Calculated properties

Calculations on the reaction O-H* + MoCl5 → O-MoCl4* + HCl at a full inhibitor layer of acetic acid (bound by AcOH + OH* → C2H3O2* + H2O; 6.7 per nm²), less one molecule per cell, on a-HfO2 slab with 6.7 surface OH per nm² (1.19 nm² slab cell, gas phase at 10 Pa) with transition-state theory on r2SCAN+rVV10 (remark: not checked against measurements; a surface atom is drawn up, over an unknown barrier; from a constrained structure, not a true saddle; one patch of a glass that a learned potential made; other bonds change too; with estimated vibrations) yield a lg(k_rev/s⁻¹), T = 400 °C of -9.2. Calculations on Si occupying W sites at the coincidence-lattice interface of tetragonal WSi2(110) against Ta-terminated TaN(0001) (WC structure) (one antisite atom per 0.71 nm², 4:9 coincidence of surface cells, 0.2° rotation, TaN strained by 3.1% and 2.3%) with r²SCAN (remark: this method missed its lab check; an idealized interface, with no sites tried inside the TaN; the host has moments that may be an artifact; the conductor would break within itself first) yield a per-antisite change in the ideal work of separation (Rice–Wang), TaN fracture surface, negative if embrittling of -1.39 eV and an areal change in work of separation, antisite atom on the TaN fracture surface of -0.31 J/m².